DFT results

Ti4Ru7Sb6 [Im-3m, No. 229] was studied in r2SCAN, where its number of electrons in occupied 5p states per Sb atom equals 3.4 and its occupied Sb 5p band center relative to the Fermi level equals -4.45 eV.

AlCrTaO6 [P42nm, No. 102] was studied in r2SCAN+U, where its number of electrons in occupied 3p states per Al atom equals 0.6, its occupied Al 3p band center relative to the valence band maximum equals -4.69 eV, its number of electrons in occupied 3d states per Cr atom equals 3.9, its occupied Cr 3d band center relative to the valence band maximum equals -3.19 eV, its number of electrons in occupied 5d states per Ta atom equals 2.3 and its occupied Ta 5d band center relative to the valence band maximum equals -4.51 eV.

YBrCl2 [C2/m, No. 12] was studied in r2SCAN+rVV10, where its number of electrons in occupied 4d states per Y atom equals 1.6, its number of electrons in occupied 4p states per Br atom equals 5.4, its occupied Br 4p band center relative to the valence band maximum equals -0.82 eV, its number of electrons in occupied 3p states per Cl atom equals 5.4 and its occupied Cl 3p band center relative to the valence band maximum equals -1.60 eV.

Within r2SCAN+U, TlSr2YCu2O7 [P4/mmm] is found to have a number of electrons in occupied 3d states per Cu atom of 9.2, an occupied Cu 3d band center relative to the valence band maximum of -3.86 eV, a number of electrons in occupied 2p states per O atom of 5.1 and an occupied O 2p band center relative to the valence band maximum of -2.55 eV.

Within r2SCAN+rVV10, TlBiCdTe3 [P21/m, No. 11] is found to have a number of electrons in occupied 6s states per Tl atom of 1.9, an occupied Tl 6s band center relative to the valence band maximum of -4.65 eV, a number of electrons in occupied 6p states per Tl atom of 1.1, a number of electrons in occupied 6s states per Bi atom of 2.0, an occupied Bi 6s band center relative to the valence band maximum of -10.39 eV and a number of electrons in occupied 6p states per Bi atom of 2.6.

Within r2SCAN+rVV10, C20H24Br2N8O6S2 [P-1, No. 2] is found to have a number of electrons in occupied 2p states per C atom of 2.7, an occupied C 2p band center relative to the valence band maximum of -5.01 eV, a number of electrons in occupied 1s states per H atom of 0.6, an occupied H 1s band center relative to the valence band maximum of -6.95 eV, a number of electrons in occupied 2p states per O atom of 4.9 and an occupied O 2p band center relative to the valence band maximum of -3.54 eV.

Y5PdIn2 [Pbam, No. 55] was studied in r2SCAN, where its number of electrons in occupied 4d states per Y atom equals 1.9, its occupied Y 4d band center relative to the Fermi level equals -1.62 eV, its number of electrons in occupied 4d states per Pd atom equals 9.2, its occupied Pd 4d band center relative to the Fermi level equals -3.63 eV, its number of electrons in occupied 5s states per In atom equals 1.2 and its occupied In 5s band center relative to the Fermi level equals -5.68 eV.

Within r2SCAN, Ag2Mo3OSe6 [P-62m, No. 189] is found to have a number of electrons in occupied 4p states per Se atom of 4.1 and an occupied Se 4p band center relative to the Fermi level of -4.68 eV.

AgNb3VS8 [R3m] was studied in r2SCAN+rVV10, where its number of electrons in occupied 4d states per Ag atom equals 9.8, its occupied Ag 4d band center relative to the Fermi level equals -4.52 eV, its number of electrons in occupied 4d states per Nb atom equals 4.1, its number of electrons in occupied 3d states per V atom equals 3.7, its occupied V 3d band center relative to the Fermi level equals -2.63 eV and its number of electrons in occupied 3p states per S atom equals 4.4.

Within r2SCAN+U, MnFeO4 [P2/c, No. 13] is found to have a number of electrons in occupied 3d states per Mn atom of 4.7, an occupied Mn 3d band center relative to the Fermi level of -4.22 eV, a number of electrons in occupied 3d states per Fe atom of 5.6, an occupied Fe 3d band center relative to the Fermi level of -6.08 eV, a number of electrons in occupied 2p states per O atom of 4.9 and an occupied O 2p band center relative to the Fermi level of -3.17 eV.

Within r2SCAN+rVV10, LiBC2O4F2·2H2O [P21/c, No. 14] is found to have a number of electrons in occupied 1s states per H atom of 0.3, an occupied H 1s band center relative to the valence band maximum of -6.59 eV, a number of electrons in occupied 2p states per B atom of 0.9, an occupied B 2p band center relative to the valence band maximum of -6.85 eV, a number of electrons in occupied 2p states per C atom of 1.9 and an occupied C 2p band center relative to the valence band maximum of -6.46 eV.

LaCo4Ga [P6/mmm, No. 191] was studied in r2SCAN, where its number of electrons in occupied 5d states per La atom equals 2.5, its occupied La 5d band center relative to the Fermi level equals -2.74 eV, its number of electrons in occupied 4f states per La atom equals 0.2, its occupied La 4f band center relative to the Fermi level equals -1.89 eV, its number of electrons in occupied 3d states per Co atom equals 7.7 and its occupied Co 3d band center relative to the Fermi level equals -2.58 eV.

BaSr2In2O6 [I4mm, No. 107] was studied in r2SCAN, where its number of electrons in occupied 2p states per O atom equals 5.2 and its occupied O 2p band center relative to the valence band maximum equals -1.73 eV.

Within r2SCAN, Pt6AuGa [P4/mmm, No. 123] is found to have a number of electrons in occupied 4p states per Ga atom of 2.2 and an occupied Ga 4p band center relative to the Fermi level of -5.06 eV.

Within r2SCAN+rVV10, Ag2PbMgCl6 [R3, No. 146] is found to have a number of electrons in occupied 4d states per Ag atom of 9.9, an occupied Ag 4d band center relative to the valence band maximum of -1.76 eV, a number of electrons in occupied 6s states per Pb atom of 2.0, an occupied Pb 6s band center relative to the valence band maximum of -6.63 eV, a number of electrons in occupied 6p states per Pb atom of 1.2 and a number of electrons in occupied 3p states per Cl atom of 5.6.

BaYMnS4 [P-1, No. 2] was studied in r2SCAN, where its number of electrons in occupied 5p states per Ba atom equals 6.0, its occupied Ba 5p band center relative to the valence band maximum equals -12.63 eV, its number of electrons in occupied 4d states per Y atom equals 1.8, its number of electrons in occupied 3d states per Mn atom equals 5.4, its occupied Mn 3d band center relative to the valence band maximum equals -2.81 eV and its number of electrons in occupied 3p states per S atom equals 4.9.

Na3Ag3HgF8 [R-3m, No. 166] was studied in r2SCAN, where its number of electrons in occupied 4d states per Ag atom equals 10, its occupied Ag 4d band center relative to the valence band maximum equals -0.78 eV, its number of electrons in occupied 5d states per Hg atom equals 9.9, its occupied Hg 5d band center relative to the valence band maximum equals -4.84 eV, its number of electrons in occupied 2p states per F atom equals 5.7 and its occupied F 2p band center relative to the valence band maximum equals -3.14 eV.

TiV14Cr [Cmmm, No. 65] was studied in r2SCAN, where its number of electrons in occupied 3d states per Ti atom equals 3.0, its occupied Ti 3d band center relative to the Fermi level equals -1.54 eV, its number of electrons in occupied 3d states per V atom equals 4.0, its occupied V 3d band center relative to the Fermi level equals -1.36 eV, its number of electrons in occupied 3d states per Cr atom equals 5.2 and its occupied Cr 3d band center relative to the Fermi level equals -1.71 eV.

Within r2SCAN, Pr3Cu4Sn4 [Immm, No. 71] is found to have a number of electrons in occupied 5p states per Sn atom of 3.1 and an occupied Sn 5p band center relative to the Fermi level of -2.35 eV.

Within r2SCAN+rVV10, 1T-TiSeS [P3m1] is found to have a number of electrons in occupied 3d states per Ti atom of 2.6, an occupied Ti 3d band center relative to the Fermi level of -3.29 eV, a number of electrons in occupied 4p states per Se atom of 4.4, an occupied Se 4p band center relative to the Fermi level of -2.88 eV, a number of electrons in occupied 3p states per S atom of 4.6 and an occupied S 3p band center relative to the Fermi level of -3.49 eV.

MgCrO4·5H2O [P-1, No. 2] was studied in r2SCAN+rVV10, where its number of electrons in occupied 3d states per Cr atom equals 3.9, its occupied Cr 3d band center relative to the valence band maximum equals -3.28 eV, its number of electrons in occupied 2p states per O atom equals 4.9, its occupied O 2p band center relative to the valence band maximum equals -2.52 eV, its number of electrons in occupied 1s states per H atom equals 0.3 and its occupied H 1s band center relative to the valence band maximum equals -6.33 eV.

Within r2SCAN+rVV10, PdSbTe [P21/c, No. 14] is found to have a number of electrons in occupied 5s states per Te atom of 1.8, an occupied Te 5s band center relative to the Fermi level of -11.92 eV, a number of electrons in occupied 5p states per Te atom of 4.2 and an occupied Te 5p band center relative to the Fermi level of -3.65 eV.

Within r2SCAN, NiPdCuSn [F-43m, No. 216] is found to have a number of electrons in occupied 3d states per Ni atom of 9.0, an occupied Ni 3d band center relative to the Fermi level of -1.61 eV, a number of electrons in occupied 4d states per Pd atom of 9.4, an occupied Pd 4d band center relative to the Fermi level of -3.73 eV, a number of electrons in occupied 3d states per Cu atom of 9.8 and an occupied Cu 3d band center relative to the Fermi level of -2.78 eV.

ScBe13 [Fm-3c, No. 226] was studied in r2SCAN, where its number of electrons in occupied 3d states per Sc atom equals 1.7 and its occupied Sc 3d band center relative to the Fermi level equals -2.00 eV.

V6MnFe5 [Immm, No. 71] was studied in r2SCAN, where its number of electrons in occupied 3d states per V atom equals 3.9, its occupied V 3d band center relative to the Fermi level equals -2.34 eV, its number of electrons in occupied 3d states per Mn atom equals 5.8, its occupied Mn 3d band center relative to the Fermi level equals -2.77 eV, its number of electrons in occupied 3d states per Fe atom equals 6.7 and its occupied Fe 3d band center relative to the Fermi level equals -3.22 eV.

Hf2Ir5Ge [Pbam, No. 55] was studied in r2SCAN, where its number of electrons in occupied 5d states per Hf atom equals 3.0, its occupied Hf 5d band center relative to the Fermi level equals -3.96 eV, its number of electrons in occupied 5d states per Ir atom equals 8.0, its occupied Ir 5d band center relative to the Fermi level equals -3.38 eV, its number of electrons in occupied 4s states per Ge atom equals 1.3 and its occupied Ge 4s band center relative to the Fermi level equals -10.23 eV.

Within r2SCAN, Y5Ag4Au [P4/mmm, No. 123] is found to have a number of electrons in occupied 4d states per Y atom of 2.1, an occupied Y 4d band center relative to the Fermi level of -2.04 eV, a number of electrons in occupied 4d states per Ag atom of 9.7, an occupied Ag 4d band center relative to the Fermi level of -5.22 eV, a number of electrons in occupied 5d states per Au atom of 9.6 and an occupied Au 5d band center relative to the Fermi level of -5.07 eV.

Y8Zn2In [C2/m, No. 12] was studied in r2SCAN, where its number of electrons in occupied 5p states per In atom equals 2.7 and its occupied In 5p band center relative to the Fermi level equals -1.64 eV.

Rh2Pt [Immm, No. 71] was studied in r2SCAN, where its number of electrons in occupied 4d states per Rh atom equals 8.2, its occupied Rh 4d band center relative to the Fermi level equals -2.99 eV, its number of electrons in occupied 5d states per Pt atom equals 8.8 and its occupied Pt 5d band center relative to the Fermi level equals -3.97 eV.

AgHg2InS4 [I-42m, No. 121] was studied in r2SCAN+rVV10, where its number of electrons in occupied 4d states per Ag atom equals 9.8, its occupied Ag 4d band center relative to the valence band maximum equals -2.93 eV, its number of electrons in occupied 5d states per Hg atom equals 10, its occupied Hg 5d band center relative to the valence band maximum equals -6.63 eV, its number of electrons in occupied 5s states per In atom equals 0.9 and its occupied In 5s band center relative to the valence band maximum equals -7.04 eV.

Ti3NbRh2 [P4/mmm] was studied in r2SCAN, where its number of electrons in occupied 3d states per Ti atom equals 2.8, its occupied Ti 3d band center relative to the Fermi level equals -2.15 eV, its number of electrons in occupied 4d states per Nb atom equals 4.5, its occupied Nb 4d band center relative to the Fermi level equals -1.74 eV, its number of electrons in occupied 4d states per Rh atom equals 8.3 and its occupied Rh 4d band center relative to the Fermi level equals -3.45 eV.

Within r2SCAN+U, α-BiFeO3 is found to have a number of electrons in occupied 6s states per Bi atom of 1.8, an occupied Bi 6s band center relative to the valence band maximum of -8.35 eV, a number of electrons in occupied 6p states per Bi atom of 1.3, an occupied Bi 6p band center relative to the valence band maximum of -3.58 eV, a number of electrons in occupied 3d states per Fe atom of 5.7 and an occupied Fe 3d band center relative to the valence band maximum of -5.51 eV.